{"formula": "monoclinic Al2B3P5", "sg": "Cm", "xc": "HSE06@PBE", "calculated bandgap energy [eV]": 1.28}